[PBEsol+D3(BJ)] orthorhombic CaO₄Br₂ (space group Ccce) (remark: doubtful: it relaxed to a cell whose proportions differ from the given one's by over 8%): volume = 14 Å³/atom
[r2SCAN meta-GGA] trigonal Y₂HfN₃ (space group P3̄m1) (remark: doubtful: two programs disagree under PBEsol): formation energy = -2.0 eV/atom
[HSE06 hybrid DFT] cubic SrMg₂Y (space group Fm3̄m): formation energy = 0.0 eV/atom
[r2SCAN meta-GGA] rhombohedral CSi₁₃ (space group R3m): volume = 19 Å³/atom
[DFT (PBEsol)] hexagonal ZrNiSb (space group P6₃mc): density of states within about 0.2 eV of the Fermi level = 0.495 states/eV per atom, shear modulus (Hill average) = 65.61 GPa, Young's modulus (Hill average) = 167.5 GPa, elastic constant C11 = 226.9 GPa, elastic constant C12 = 99.61 GPa, elastic constant C13 = 82.24 GPa
[r2SCAN meta-GGA] hexagonal WCu₂ (space group P6/mmm), lattice parameters set to TiCu₂ values: calculated band gap = 0.0 eV
[r2SCAN+SOC] monoclinic Ti₄TaWAl₆ (space group C2/m): calculated band gap = 0.0 eV
[r2SCAN meta-GGA] tetragonal BaRh₂Sn₂ (space group I4/mmm): lowest optical phonon at the zone centre (negative if imaginary) = 88.98 cm⁻¹
[SG4] rhombohedral ordered In₀.₇₅Ga₀.₂₅S (space group R3m): mean electron effective mass = 0.16 m_e
[DFT-LDA] tetradymite-type Bi2Te2Se (space group R-3m), +1.5% uniaxial strain along [1-100]: lowest optical phonon at the zone centre (negative if imaginary) = 42.19 cm⁻¹
[GFN1-xTB (tight binding)] orthorhombic Ti₃VC₂N₂ (space group Cmmm): bulk modulus = 250 GPa
[DFT (PBEsol)] orthorhombic KTaO₃ (space group Cmmm): shear modulus (Hill average) = 64.02 GPa, Young's modulus (Hill average) = 167.1 GPa, Poisson's ratio (Hill average) = 0.305, longitudinal speed of sound in a polycrystal = 5.836 km/s, transverse speed of sound in a polycrystal = 3.094 km/s; vs experiment: KTaO3 (Pm-3m): shear modulus 124 GPa, Young's modulus 316 GPa, Poisson's ratio 0.27
[PET-OMat-S (machine-learned potential)] tetragonal CaAgZnSi₂ (space group I4̄m2), biaxially strained by +1.5% in the (001) plane: energy relative to the unstrained cell = 3.174 meV/atom, mean in-plane stress, positive in tension = 1.746 GPa
[HSE06 hybrid DFT] cubic LiMoOsAl (space group F4̄3m): bulk modulus = 211 GPa
[DFT (PBEsol)] orthorhombic VAg (space group Pmma): Poisson's ratio (Hill average) = 0.376, longitudinal speed of sound in a polycrystal = 4.973 km/s, transverse speed of sound in a polycrystal = 2.217 km/s, elastic Debye temperature = 303.5 K
[r2SCAN meta-GGA] NaAlPH (space group P63mc), at 10 GPa: lattice constant a = 3.738 Å, lattice constant c = 9.605 Å, density = 2.341 g/cm³, mean distance to the nearest neighbour = 1.943 Å, shortest distance from P to its first shell of neighbours = 2.294 Å, longest distance from P to its first shell of neighbours = 2.294 Å